Computed values

formula	space group	theory	remark	highest phonon wavenumber at q = 0 (without LO–TO splitting) [1/cm]
ReMo2	Fmmm	PET-OMAD-S (machine-learned potential)	without LO-TO splitting	238
NiPdSi2	Pmn2_1	PBEsol	without LO-TO splitting	436